Simulation summary

Q: What does DFT-r2SCAN give for Ti3Al5 (Fmm2)?
A: The a is 5.931 angstrom, the length of lattice vector b is 7.750 angstrom, the unit-cell edge length c is 11.33 angstrom, the mass density is 3.552 g/cm3 and the mean nearest-neighbor separation is 2.766 angstrom.

Q: What does HSE06+D3 give for YPSe4 (P-1) (at 0.5 GPa)?
A: The a is 6.654 angstrom, the length of lattice vector b is 6.830 angstrom, the unit-cell edge length c is 7.160 angstrom, the mass density is 4.493 g/cm3, the mean nearest-neighbor separation is 2.295 angstrom and the shortest P–X distance (X in the first shell) is 2.153 angstrom.

Q: What does r2SCAN+D3(BJ) give for TaMoS3Te (P3m1) (-2% biaxial strain in the (0001) plane)?
A: The a is 3.254 angstrom, the unit-cell edge length c is 12.90 angstrom, the mass density is 7.030 g/cm3, the mean nearest-neighbor separation is 2.484 angstrom, the shortest S–X distance (X in the first shell) is 2.421 angstrom and the maximum first-shell S–neighbour separation r_max is 2.425 angstrom.

Task: estimate the DFT-r2SCAN result for Li2PtSb (F-43m).
Answer: a 6.310 angstrom, mass density 8.744 g/cm3 and mean nearest-neighbor separation 2.732 angstrom

Q: What does r2SCAN+rVV10 give for SnO (stannous oxide) (Pca21) (at 2 GPa)?
A: The a is 5.216 angstrom, the length of lattice vector b is 5.459 angstrom, the unit-cell edge length c is 4.945 angstrom, the mass density is 6.354 g/cm3, the mean nearest-neighbor separation is 2.098 angstrom and the shortest Sn–X distance (X in the first shell) is 2.098 angstrom.
When SnO (tetragonal, P4/nmm) at ambient pressure is measured, the density is 6.45 g/cm³ (298 K).

Q: What does DFT-PBEsol give for VPbO2 (R-3m)?
A: The a is 3.093 angstrom, the unit-cell edge length c is 20.61 angstrom, the mass density is 8.465 g/cm3, the mean nearest-neighbor separation is 2.138 angstrom, the shortest O–X distance (X in the first shell) is 2.023 angstrom and the maximum first-shell O–neighbour separation r_max is 2.023 angstrom.

Q: What does DFT-PBEsol give for SrLaPt2Zn2 (P-3m1)?
A: The a is 4.400 angstrom, the unit-cell edge length c is 7.970 angstrom, the mass density is 9.287 g/cm3 and the mean nearest-neighbor separation is 2.759 angstrom.

Q: What does DFT-r2SCAN give for Ta2NbAl9 (Fmmm)?
A: The a is 5.424 angstrom, the length of lattice vector b is 8.529 angstrom, the unit-cell edge length c is 16.27 angstrom, the mass density is 6.157 g/cm3 and the mean nearest-neighbor separation is 2.709 angstrom.

Task: estimate the DFT-r2SCAN result for cubic Laves phase NbCo2.
Answer: a 6.674 angstrom, mass density 9.418 g/cm3, mean nearest-neighbor separation 2.495 angstrom, shortest Nb–X distance (X in the first shell) 2.767 angstrom and maximum first-shell Nb–neighbour separation r_max 2.890 angstrom
In experiments on it, a = 6.758 Å (C15 Cu2Mg type).

Task: estimate the DFT-r2SCAN result for BaPdO3 (P63mc).
Answer: a 5.720 angstrom, unit-cell edge length c 5.327 angstrom, mass density 6.419 g/cm3, mean nearest-neighbor separation 2.163 angstrom and closest interatomic contact involving palladium 2.007 angstrom

Q: What does DFT-HSE06 give for Mg2Cd2HgTe5 (R3m) (-2.4% biaxial strain in the (0001) plane)?
A: The a is 4.508 angstrom, the unit-cell edge length c is 57.44 angstrom, the mass density is 5.480 g/cm3, the mean nearest-neighbor separation is 2.791 angstrom, the shortest Cd–X distance (X in the first shell) is 2.803 angstrom and the maximum first-shell Cd–neighbour separation r_max is 2.835 angstrom.

Q: What does DFT-r2SCAN give for half-Heusler sodium zinc antimonide?
A: The a is 6.515 angstrom, the mass density is 5.048 g/cm3 and the mean nearest-neighbor separation is 2.821 angstrom.